DFT results

r2SCAN run on Al (Fm-3m), Si-N pair (Si on Al's site and interstitial N), 108-site supercell, 3.34 Å apart, sharing 2 host neighbours, N beside 4 Al (remark: not checked against measurements) finished: binding energy (positive for attraction) = 0.068 eV
r2SCAN+rVV10 run on lone Mn atom on free-standing graphene with a triangular tetravacancy (central C and its three neighbours missing) singly H-terminated at its 6 rim sites (remark: this method missed its lab check) finished: depth of the deepest binding site below the free-atom energy (positive if bound) = 1.23 eV, energy at the penetration transition state, referenced to the free atom = -0.18 eV, adsorption energy at the most stable site relative to bulk Mn, negative if more stable than the bulk = 2.23 eV, energy at the through-sheet saddle point with respect to bulk manganese = 3.28 eV, relative energy of the deepest site (zero: adatom on pristine sheet) = -0.82 eV, energy difference between the penetration transition state and an adatom on the pristine sheet, positive if the transition state is higher = 0.23 eV
r2SCAN+rVV10 run on isolated Hf atom on a suspended pristine GaSe monolayer (remark: this method missed its lab check; a lower state that displaces an atom of the sheet isn't counted) finished: depth of the deepest binding site below the free-atom energy (positive if bound) = 3.66 eV, adsorption energy at the most stable site relative to bulk Hf, negative if more stable than the bulk = 3.03 eV
rev-vdW-DF2 on r2SCAN+rVV10 geometries run on lone Sn atom on a substrate-free h-BN monolayer having a divacancy (remark: the same calculation in r2SCAN+rVV10 missed its lab check) finished: depth of the deepest binding site below the free-atom energy (positive if bound) = 6.71 eV, energy at the penetration transition state, referenced to the free atom = -5.27 eV, relative energy of the deepest site (zero: adatom on pristine sheet) = -6.19 eV, energy difference between the penetration transition state and an adatom on the pristine sheet, positive if the transition state is higher = -4.76 eV
HSE06+rVV10 on r2SCAN+rVV10 geometries run on lone Cr atom on a substrate-free pristine 1H-WS2 single layer (remark: the same calculation in r2SCAN+rVV10 missed its lab check) finished: depth of the deepest binding site below the free-atom energy (positive if bound) = 0.83 eV, energy at the penetration transition state, referenced to the free atom = 3.43 eV
RPBE on rescaled r2SCAN geometries run on Cu (Fm-3m), Ti-B pair (Ti on Cu's site and interstitial B), 108-site supercell, pair separation 4.09 Å, 1 common host neighbor, B coordinated by 6 Cu (remark: not checked against measurements; the lone B has another site of nearly the same energy) finished: binding energy (positive for attraction) = 0.006 eV
r2SCAN+rVV10 run on one Na atom on free-standing pristine monolayer 1T-TiS2 (remark: this method missed its lab check) finished: depth of the deepest binding site below the free-atom energy (positive if bound) = 3.06 eV, energy at the penetration transition state, referenced to the free atom = 1.43 eV, adsorption energy at the most stable site relative to bulk Na, negative if more stable than the bulk = -1.93 eV, energy at the through-sheet saddle point with respect to bulk sodium = 2.57 eV
HSE06+rVV10 on r2SCAN+rVV10 geometries run on single Cs atom on free-standing monolayer 1H-MoS2 with a V_MoS6 vacancy complex (one Mo and its six S neighbours missing) (remark: the same calculation in r2SCAN+rVV10 missed its lab check; the empty opening is metastable) finished: depth of the deepest binding site below the free-atom energy (positive if bound) = 3.76 eV, energy at the penetration transition state, referenced to the free atom = -1.98 eV, relative energy of the deepest site (zero: adatom on pristine sheet) = -1.59 eV, energy difference between the penetration transition state and an adatom on the pristine sheet, positive if the transition state is higher = 0.20 eV
r2SCAN+rVV10 run on single Zr atom on free-standing monolayer 1H-MoS2 with a V_MoS6 vacancy complex (one Mo and its six S neighbours missing) (remark: this method missed its lab check; the empty opening is metastable) finished: depth of the deepest binding site below the free-atom energy (positive if bound) = 8.61 eV, adsorption energy at the most stable site relative to bulk Zr, negative if more stable than the bulk = -2.65 eV, relative energy of the deepest site (zero: adatom on pristine sheet) = -5.65 eV
RPBE on r2SCAN+rVV10 geometries run on lone gold adatom on suspended monolayer 1H-MoS2 with one oxygen dopant replacing an S atom of the upper face (remark: the same calculation in r2SCAN+rVV10 missed its lab check) finished: depth of the deepest binding site below the free-atom energy (positive if bound) = 0.32 eV, energy at the penetration transition state, referenced to the free atom = 6.26 eV, relative energy of the deepest site (zero: adatom on pristine sheet) = 0.01 eV, energy difference between the penetration transition state and an adatom on the pristine sheet, positive if the transition state is higher = 6.59 eV
PBEsol on rescaled r2SCAN geometries run on Mo (Im-3m), H-N pair (interstitial H and interstitial N), pair at 2.50 Å in a cell of 108 lattice sites, bridged by 2 host atoms, 4 Mo in the first shell of H, 6 in that of N (remark: not checked against measurements; the interaction reaches far, so further shells and periodic images may matter) finished: binding energy (positive for attraction) = -0.002 eV
HSE06+rVV10 on r2SCAN+rVV10 geometries run on one V atom on a free-standing octahedral (1T) HfS2 monolayer missing one S atom from the upper face and a nearest S atom from the lower face (remark: the same calculation in r2SCAN+rVV10 missed its lab check) finished: depth of the deepest binding site below the free-atom energy (positive if bound) = 3.62 eV, energy at the penetration transition state, referenced to the free atom = -1.76 eV, relative energy of the deepest site (zero: adatom on pristine sheet) = -0.66 eV, energy difference between the penetration transition state and an adatom on the pristine sheet, positive if the transition state is higher = 1.20 eV
rev-vdW-DF2 on r2SCAN+rVV10 geometries run on one Hf atom on free-standing monolayer h-BN with a 21.8° tilt boundary of pentagons and heptagons, with B-B bonds (remark: the same calculation in r2SCAN+rVV10 missed its lab check) finished: depth of the deepest binding site below the free-atom energy (positive if bound) = 1.76 eV, relative energy of the deepest site (zero: adatom on pristine sheet) = -0.99 eV
r2SCAN+rVV10 run on one Na atom on free-standing monolayer 1H-MoTe2 with two Te vacancies, one in each face and as close as they can be (remark: this method missed its lab check) finished: depth of the deepest binding site below the free-atom energy (positive if bound) = 2.09 eV, energy at the penetration transition state, referenced to the free atom = -0.36 eV, adsorption energy at the most stable site relative to bulk Na, negative if more stable than the bulk = -0.96 eV, energy at the through-sheet saddle point with respect to bulk sodium = 0.77 eV, relative energy of the deepest site (zero: adatom on pristine sheet) = -0.98 eV, energy difference between the penetration transition state and an adatom on the pristine sheet, positive if the transition state is higher = 0.75 eV
RPBE on rev-vdW-DF2 geometries run on one Rh atom on free-standing pristine monolayer 1H-NbS2 (remark: the same calculation in r2SCAN+rVV10 missed its lab check) finished: depth of the deepest binding site below the free-atom energy (positive if bound) = 4.37 eV, energy at the penetration transition state, referenced to the free atom = -1.46 eV
rev-vdW-DF2 on r2SCAN+rVV10 geometries run on one Li atom on suspended single-layer 1H-WSe2 containing one W vacancy (remark: the same calculation in r2SCAN+rVV10 missed its lab check) finished: depth of the deepest binding site below the free-atom energy (positive if bound) = 3.78 eV, energy at the penetration transition state, referenced to the free atom = -2.83 eV, relative energy of the deepest site (zero: adatom on pristine sheet) = -2.75 eV, energy difference between the penetration transition state and an adatom on the pristine sheet, positive if the transition state is higher = -1.81 eV